DFT results

With optB86b-vdW on r2SCAN geometries, we obtain for scandium diffusing by the vacancy mechanism in TiAl3 (I4/mmm) (substitutional on the Al site, paired with an Al vacancy, chemical potentials limited by the elemental phases or spontaneous vacancy formation, competing compounds neglected) (remark: the same calculation in r2SCAN missed its lab check; an upper bound; diffusion in real samples may be far faster) an activation energy for diffusion including vacancy formation in the titanium-rich limit of 2.81 eV and an activation energy for diffusion including vacancy formation in the aluminum-rich limit of 3.34 eV.

With PBEsol on r2SCAN geometries, we obtain for cobalt diffusing by the vacancy mechanism in Ag (Fm-3m) (occupying the Ag lattice site, associated with a missing Ag atom) (remark: the same calculation in r2SCAN missed its lab check on differences between solutes) an activation energy of diffusion with equilibrium vacancies of 1.84 eV and a diffusion activation energy at constant vacancy concentration of 0.84 eV.

Calculations on silicon diffusing by the vacancy mechanism in Ta2AlC (P6_3/mmc) (occupying the Al lattice site, associated with a missing Al atom) with RPBE on r2SCAN geometries (remark: the same calculation in r2SCAN missed its lab check; diffusion in real samples may be far faster) yield an activation energy of diffusion with equilibrium vacancies, referenced to bulk Al of 3.22 eV.

With RPBE on r2SCAN geometries, we obtain for calcium diffusing by the vacancy mechanism in RuTi (Pm-3m) (solute Ca substituted for Ru plus an Ru vacancy as the starting pair, whose minimum-energy configuration has Ca on the Ti site, rich conditions bounded by the pure elements or by vacancies forming spontaneously, ignoring competing phases) (remark: the same calculation in r2SCAN missed its lab check; a structure wasn't relaxed in its final electronic state; may not be converged with the cell's size; an upper bound; diffusion in real samples may be far faster) an activation energy for diffusion including vacancy formation in the ruthenium-rich limit of 6.10 eV and an activation energy for diffusion including vacancy formation in the titanium-rich limit of 4.62 eV.